- low-cristobalite SiO2(101) carrying 4.9 single (Q³) SiOH groups per 100 Å², reaction O-H* + GaCl3 → O-GaCl2* + HCl (first ligand exchange), A_cell = 1.63 nm²: transition-state theory on RPBE//r2SCAN+rVV10 (remark: r2SCAN+rVV10 missed its lab check on barriers) log10(r/s⁻¹) per free site from the gas at 1 Torr and 300 °C -4.6, log10(r/s⁻¹) per free site from the gas at 1 Torr and 400 °C -3.8, base-10 log of the elementary-step rate constant, in s⁻¹, from the adsorbed initial state at 100 °C -0.3, base-10 log of the elementary-step rate constant, in s⁻¹, from the adsorbed initial state at 200 °C 2.4, base-10 log of the elementary-step rate constant, in s⁻¹, from the adsorbed initial state at 300 °C 4.1, base-10 log of the elementary-step rate constant, in s⁻¹, from the adsorbed initial state at 400 °C 5.3
- Ge(111) terminated with one F per outermost Ge atom, etch step Br2(g) → Br (on a further Ge) + Br (on a further Ge), with the surface's Ge-Ge and Ge-Ge parted, and Ge-F formed, and Ge-F parted (the first reaction of Br2 near the Ge-Ge back bond of (*Ge)GeF3; once the site has reacted with 2 F2), 1.25 nm² slab cell: transition-state theory on RPBE//r2SCAN+rVV10 (remark: r2SCAN+rVV10 missed its lab check on barriers; an adsorbed atom starts beneath the surface; another bond may react more easily) log10(rate/s⁻¹) per free site, from the gas at 1 Torr and 25 °C -25.4, log10(rate/s⁻¹) per free site, from the gas at 1 Torr and 250 °C -13.6, log10(rate/s⁻¹) per free site, from the gas at 1 Torr and 600 °C -7.2
- Si(100)-(2×1), with one H on each dimer atom, reaction Si-H* + AlMe2Cl → Si-Me* + AlHMeCl (ligand's swap with surface hydrogen), 1.18 nm² cell: transition-state theory on r2SCAN+rVV10 (remark: not checked against measurements) log10(r/s⁻¹) per free site from the gas at 1 Torr and 100 °C -7.8, log10(r/s⁻¹) per free site from the gas at 1 Torr and 200 °C -6.2, log10(r/s⁻¹) per free site from the gas at 1 Torr and 300 °C -5.2, log10(r/s⁻¹) per free site from the gas at 1 Torr and 400 °C -4.5, base-10 log of the elementary-step rate constant, in s⁻¹, from the adsorbed initial state at 100 °C -3.3, base-10 log of the elementary-step rate constant, in s⁻¹, from the adsorbed initial state at 200 °C -0.3
- β-Si3N4(0001) substrate with reactive-site densities of 6.0 NH2/nm² and 6.0 NH/nm², reaction N-SiH2(NEt2)* + NH2 → N-SiH(NH2)(NEt2)* + H (ligand's substitution by a radical; following N-H* + SiH2(NEt2)2 → N-SiH2(NEt2)* + HNEt2; the grafted Si is bonded to one NH of the surface), in-plane supercell area 1.50 nm²: transition-state theory on r2SCAN+rVV10 (remark: not checked against measurements; a barrierless path may exist; a higher saddle may lie on the way; a lower path may exist) log10(rate/s⁻¹) per free site from the gas at 1 Torr, 100 °C 1.4, log10(rate/s⁻¹) per free site from the gas at 1 Torr, 200 °C 1.7, log10(rate/s⁻¹) per free site from the gas at 1 Torr, 300 °C 1.8, log10(rate/s⁻¹) per free site from the gas at 1 Torr, 400 °C 2.0